Simulation summary

1. 4H-SiC (P63mc), vacancy of C next to a vacancy of C, in its lowest form at each charge: HSE06 hybrid DFT (remark: its two charges lie on unlike sites or axes; not checked against measurements) transition level above the valence band top at a hydrostatic volume change of -1.5% (+1/0) 1.752 eV, transition level above the valence band top at a hydrostatic volume change of +1.5% (+1/0) 1.728 eV, transition level above the valence band top at -2% biaxial strain in the (001) plane (+1/0) 2.035 eV, transition level above the valence band top at +2% biaxial strain in the (001) plane (+1/0) 1.278 eV, transition level above the valence band top at -1% strain under uniaxial stress along [100] in the most favourable orientation (+1/0) 1.668 eV, transition level above the valence band top at +1% strain under uniaxial stress along [100] in the most favourable orientation (+1/0) 1.625 eV
2. monoclinic HfO2, As incorporated on the O sublattice (As_O), lowest-energy structure taken separately for each charge: HSE06 hybrid DFT (remark: not checked against measurements) transition level above the valence band top at a hydrostatic volume change of -1.5% (+1/-1) 3.544 eV, transition level above the valence band top at a hydrostatic volume change of +1.5% (+1/-1) 3.575 eV, transition level above the valence band top at -2% biaxial strain in the (001) plane (+1/-1) 3.676 eV, transition level above the valence band top at +2% biaxial strain in the (001) plane (+1/-1) 3.473 eV, transition level above the valence band top at -1% strain under uniaxial stress along [100] (+1/-1) 3.559 eV, transition level above the valence band top at +1% strain under uniaxial stress along [100] (+1/-1) 3.550 eV